Simulation summary

silver niobium sulfide (AgNbS3) (space group No. 63) by r2SCAN + spin-orbit coupling (remark: The undoped crystal's own electrons and holes change the coefficient by 10 μV/K or more up to 10¹⁹ per cm³ at 300 K, up to 10²⁰ at 600 K and up to 10²⁰ at 900 K, and the second set's often at heavier doping and lower temperature too. Those values hang on the overlap, and on giving electrons and holes the same relaxation time. r2SCAN can close a real gap. HSE06 gives these bands a gap of 0.29 eV) => undoped thermopower S at room temperature with relaxation time inversely proportional to the DOS 24 uV/K, undoped thermopower S at 600 K with relaxation time inversely proportional to the DOS 31 uV/K, undoped thermopower S at 900 K with relaxation time inversely proportional to the DOS 33 uV/K
indium monotelluride (space group No. 160) by r2SCAN + spin-orbit coupling (remark: The undoped crystal's own electrons and holes change the coefficient by 10 μV/K or more up to 10¹⁸ per cm³ at 900 K, and the second set's often at heavier doping and lower temperature too. Those values hang on the gap, and on giving electrons and holes the same relaxation time. r2SCAN usually makes a gap too narrow. HSE06 gives these bands a gap of 0.90 eV) => undoped thermopower S at 600 K with relaxation time inversely proportional to the DOS 290 uV/K, undoped thermopower S at 900 K with relaxation time inversely proportional to the DOS 182 uV/K
strontium bismuth gallium oxide (Sr2BiGaO6) (space group No. 87) by r2SCAN + spin-orbit coupling (remark: The undoped crystal's own electrons and holes change the coefficient by 10 μV/K or more up to 10¹⁹ per cm³ at 900 K, and the second set's often at heavier doping and lower temperature too. Those values hang on the gap, and on giving electrons and holes the same relaxation time. r2SCAN usually makes a gap too narrow. HSE06 gives these bands a gap of 1.80 eV) => undoped thermopower S at 600 K with relaxation time inversely proportional to the DOS -805 uV/K, undoped thermopower S at 900 K with relaxation time inversely proportional to the DOS -525 uV/K
InAlSb2 (space group R3m) by r2SCAN + spin-orbit coupling (remark: The undoped crystal's own electrons and holes change the coefficient by 10 μV/K or more up to 10¹⁸ per cm³ at 900 K, and the second set's often at heavier doping and lower temperature too. Those values hang on the gap, and on giving electrons and holes the same relaxation time. r2SCAN usually makes a gap too narrow. HSE06 gives these bands a gap of 0.91 eV) => undoped thermopower S at 600 K with relaxation time inversely proportional to the DOS -205 uV/K, undoped thermopower S at 900 K with relaxation time inversely proportional to the DOS -114 uV/K
La3CuSiSe7 (space group P63) by r2SCAN + spin-orbit coupling => undoped thermopower S at 900 K with relaxation time inversely proportional to the DOS -698 uV/K
Ba2TeSe2 (space group No. 139) by HSE06 + spin-orbit coupling => undoped thermopower S at 900 K with relaxation time inversely proportional to the DOS -599 uV/K
copper magnesium titanium selenide (Cu2MgTiSe4) (space group No. 121) by r2SCAN + spin-orbit coupling (remark: The undoped crystal's own electrons and holes change the coefficient by 10 μV/K or more up to 10¹⁸ per cm³ at 600 K and up to 10¹⁹ at 900 K, and the second set's often at heavier doping and lower temperature too. Those values hang on the gap, and on giving electrons and holes the same relaxation time. r2SCAN usually makes a gap too narrow. HSE06 gives these bands a gap of 1.71 eV) => undoped thermopower S at 600 K with relaxation time inversely proportional to the DOS -607 uV/K, undoped thermopower S at 900 K with relaxation time inversely proportional to the DOS -355 uV/K
AgBi2S3Cl (space group No. 11) by HSE06 + spin-orbit coupling => undoped thermopower S at 600 K with relaxation time inversely proportional to the DOS -838 uV/K, undoped thermopower S at 900 K with relaxation time inversely proportional to the DOS -502 uV/K